Task: estimate the r2SCAN+U result for orthorhombic MnO$_4$Sb [#30].
Answer: electron effective mass 3.40 m_e

Q: What does r2SCAN+rVV10 give for rhombohedral Ce$_3$S$_8$ScTl$_4$ [#166]?
A: The electron effective mass is 1.80 m_e.

Q: What does r2SCAN+U give for monoclinic ClKO$_2$V [#11]?
A: The electron effective mass is 3.60 m_e.

Task: estimate the r2SCAN+rVV10 result for C9H23N3Si [P-1].
Answer: electron effective mass 1.10 m_e

Task: estimate the r2SCAN+rVV10 result for monoclinic CdCl$_2$H$_2$ [#12].
Answer: electron effective mass 0.62 m_e

Q: What does r2SCAN+U give for MoP2O7 [C2/c]?
A: The electron effective mass is 12.00 m_e.

Task: estimate the r²SCAN result for rhombohedral F$_{12}$GaNa$_6$ [#148].
Answer: electron effective mass 3.80 m_e

Q: What does r2SCAN+rVV10 give for C8H10FeN4O6S2 [P-1]?
A: The electron effective mass is 5.50 m_e.

Task: estimate the r2SCAN+rVV10 result for triclinic C$_7$H$_{14}$ClN$_{10}$O$_6$Sm [#2].
Answer: electron effective mass 16.00 m_e

Task: estimate the r²SCAN result for NZP-type cesium zirconium phosphate.
Answer: electron effective mass 5.20 m_e

Q: What does r2SCAN+rVV10 give for C9H18N4O5 [P21]?
A: The electron effective mass is 6.30 m_e.

Q: What does r2SCAN+rVV10 give for C5H5Br3GaN [P21/c]?
A: The electron effective mass is 15.00 m_e.

Q: What does r2SCAN+rVV10 give for orthorhombic P$_{11}$Rb$_3$ [#60]?
A: The electron effective mass is 1.20 m_e.

Task: estimate the r2SCAN+rVV10 result for Cs2SrCl4 [Pbam].
Answer: electron effective mass 0.54 m_e

Q: What does r²SCAN give for orthorhombic AsO$_5$Sb [#19]?
A: The electron effective mass is 0.43 m_e.

Task: estimate the r2SCAN+rVV10 result for BaAu2GeSe2S2 [C2].
Answer: electron effective mass 0.35 m_e

Q: What does r²SCAN give for Na5CoH8 [Cmmm]?
A: The electron effective mass is 0.91 m_e.

Task: estimate the r2SCAN+rVV10 result for tetragonal AsCs$_5$P$_4$S$_{12}$ [#84].
Answer: electron effective mass 4.40 m_e

Task: estimate the r2SCAN+rVV10 result for monoclinic Ag$_2$Cl$_6$Mg [#14].
Answer: electron effective mass 2.80 m_e

Task: estimate the r²SCAN result for hexagonal yttrium fluoride [#185].
Answer: electron effective mass 7.50 m_e

Task: estimate the r2SCAN+rVV10 result for tetragonal KSe$_4$Tl$_2$V [#121].
Answer: electron effective mass 2.10 m_e

Task: estimate the r2SCAN+rVV10 result for monoclinic C$_9$H$_7$AgBF$_4$N$_7$ [#11].
Answer: electron effective mass 4.40 m_e

Q: What does r2SCAN+rVV10 give for C21H13CdNO4 [#2]?
A: The electron effective mass is 10.00 m_e.

Q: What does r²SCAN give for monoclinic CrMgO$_6$Pu [#14]?
A: The electron effective mass is 12.00 m_e.